Q: What does r²SCAN give for a neutral Al vacancy in Sr2Ga3Al (P-6m2) (24-atom cell)?
A: The mean outward shift of the defect site's first shell of neighbours is 0.085 Å and the largest shift of a host atom is 0.085 Å.

Task: estimate the r²SCAN result for a neutral Ga vacancy defect (VGa) in Sr$_{5}$Ga$_{2}$Sn (Fmmm) (calculated in a cell of 32 atoms).
Answer: mean outward shift of the defect site's first shell of neighbours -0.017 Å and largest shift of a host atom 0.146 Å

Task: estimate the r²SCAN result for a neutral Al vacancy defect (VAl) (next to 4 Al, 2 Ir and 8 Sc) in Sc$_{4}$IrAl$_{3}$ (Pmmm) (calculated in a cell of 32 atoms).
Answer: mean outward shift of the defect site's first shell of neighbours -0.043 Å and largest shift of a host atom 0.138 Å

Q: What does r²SCAN give for a neutral Pd antisite on the Te site (PdTe) in MgPd$_{5}$Te (P4/mmm) (calculated in a cell of 28 atoms)?
A: The mean outward shift of the defect site's first shell of neighbours is -0.006 Å and the largest shift of a host atom is 0.022 Å.

Task: estimate the r²SCAN result for a neutral Se vacancy defect (VSe) (site 2 of 7) in ordered Cd$_{0.625}$Zn$_{0.375}$S$_{0.125}$Se$_{0.875}$ (R3m) (calculated in a cell of 48 atoms).
Answer: mean outward shift of the defect site's first shell of neighbours -0.546 Å and largest shift of a host atom 0.723 Å

Task: estimate the r²SCAN result for a neutral Al antisite on the P site (AlP) (next to 3 Al and 1 Ga) in ordered Ga$_{0.25}$Al$_{0.75}$P$_{0.75}$As$_{0.25}$ (Pm) (calculated in a cell of 32 atoms).
Answer: mean outward shift of the defect site's first shell of neighbours 0.160 Å and largest shift of a host atom 0.225 Å

Task: estimate the r²SCAN result for a neutral La vacancy defect (VLa) in La$_{2}$NbIr$_{4}$Ge$_{3}$ (P$\bar{4}$m2) (calculated in a cell of 30 atoms).
Answer: mean outward shift of the defect site's first shell of neighbours -0.019 Å and largest shift of a host atom 0.093 Å

Task: estimate the r²SCAN result for a neutral Al antisite on the P site (AlP) (site 1 of 2) in Al$_{3}$NP$_{2}$ (P6$_{3}$mc) (calculated in a cell of 48 atoms).
Answer: mean outward shift of the defect site's first shell of neighbours 0.158 Å and largest shift of a host atom 0.276 Å

Task: estimate the r²SCAN result for a neutral Pb antisite on the Si site (PbSi) (site 4 of 5) in PbSi$_{5}$Ge$_{6}$ (P3m1) (calculated in a cell of 36 atoms) (remark: doubtful: the cell's symmetry or starting geometry may have kept it from a lower structure).
Answer: mean outward shift of the defect site's first shell of neighbours 0.233 Å and largest shift of a host atom 0.274 Å

Q: What does r²SCAN give for a neutral Co vacancy defect (VCo) in Mn$_{2}$CoAl$_{3}$ (P4/mmm) (calculated in a cell of 24 atoms)?
A: The mean outward shift of the defect site's first shell of neighbours is -0.041 Å and the largest shift of a host atom is 0.068 Å.

Task: estimate the r²SCAN result for a neutral vanadium vacancy defect (Va$_{V}$) (site 1 of 2) in V$_{2}$CGe (R3m) (calculated in a cell of 28 atoms).
Answer: mean outward shift of the defect site's first shell of neighbours 0.010 Å and largest shift of a host atom 0.081 Å

Task: estimate the r²SCAN+D3(BJ) result for a neutral Pt-on-Sn antisite (site 2 of 2) in Sn4PtS10 (P-3m1) (45-atom cell).
Answer: mean outward shift of the defect site's first shell of neighbours -0.171 Å and largest shift of a host atom 0.171 Å

Q: What does HSE give for a neutral Te vacancy defect (VTe) (site 1 of 6) in Cd$_{6}$HgSeTe$_{6}$ (R3m) (calculated in a cell of 42 atoms)?
A: The mean outward shift of the defect site's first shell of neighbours is -0.389 Å and the largest shift of a host atom is 0.800 Å.

Task: estimate the GGA-PBEsol result for a neutral Mg vacancy in MgMoF6 (R-3) (32-atom cell).
Answer: mean outward shift of the defect site's first shell of neighbours 0.148 Å and largest shift of a host atom 0.236 Å

Q: What does r²SCAN give for a neutral Na vacancy defect (VNa) in ordered K$_{1.5}$Na$_{0.5}$CuAs (Pm) (calculated in a cell of 32 atoms)?
A: The mean outward shift of the defect site's first shell of neighbours is -0.015 Å and the largest shift of a host atom is 0.716 Å.

Task: estimate the HSE result for a neutral Te vacancy defect (VTe) (site 3 of 3) in Pb$_{5}$CdSe$_{3}$Te$_{3}$ (P3m1) (calculated in a cell of 36 atoms).
Answer: mean outward shift of the defect site's first shell of neighbours -0.149 Å and largest shift of a host atom 0.411 Å

Q: What does r²SCAN give for a neutral O vacancy defect (VO) (site 4 of 7) in ThTa$_{2}$O$_{7}$ (P$\bar{1}$) (calculated in a cell of 40 atoms) (remark: doubtful: the result may have an error that comes from the set-up or the analysis)?
A: The mean outward shift of the defect site's first shell of neighbours is 0.042 Å.

Q: What does GGA-PBEsol give for a neutral Pd vacancy defect (Va$_{Pd}$) (site 1 of 5) in VCrPd$_{14}$ (P4/mmm) (calculated in a cell of 32 atoms)?
A: The mean outward shift of the defect site's first shell of neighbours is -0.029 Å and the largest shift of a host atom is 0.030 Å.

Q: What does r²SCAN+D3(BJ) give for a neutral In vacancy (site 3 of 4) in In4Ga4Se7Te (Pm) (32-atom cell)?
A: The mean outward shift of the defect site's first shell of neighbours is -0.348 Å and the largest shift of a host atom is 1.197 Å.

Task: estimate the r²SCAN result for a neutral Br antisite on the Bi site (BrBi) in BaCaBiBr (R$\bar{3}$m) (calculated in a cell of 32 atoms).
Answer: mean outward shift of the defect site's first shell of neighbours 0.044 Å and largest shift of a host atom 0.143 Å

Task: estimate the r²SCAN result for a neutral Rh vacancy defect (VRh) in LaRhAl$_{4}$Si$_{2}$ (P4/mmm) (calculated in a cell of 32 atoms).
Answer: mean outward shift of the defect site's first shell of neighbours -0.022 Å and largest shift of a host atom 0.053 Å

Task: estimate the r²SCAN result for a neutral Sc vacancy (next to 1 Au, 3 S and 2 Se) in Sc4AuSeS2 (P2/m) (32-atom cell).
Answer: mean outward shift of the defect site's first shell of neighbours 0.005 Å and largest shift of a host atom 0.142 Å

Q: What does rVV10 give for a neutral S vacancy defect (Va$_{S}$) (site 2 of 8) in VW$_{2}$TaS$_{8}$ (P3m1) (calculated in a cell of 36 atoms)?
A: The mean outward shift of the defect site's first shell of neighbours is 0.306 Å and the largest shift of a host atom is 1.112 Å.

Q: What does r²SCAN give for a neutral Co-on-Pt antisite (site 1 of 5) in MoCoPt14 (P4/mmm) (32-atom cell)?
A: The mean outward shift of the defect site's first shell of neighbours is -0.032 Å and the largest shift of a host atom is 0.033 Å.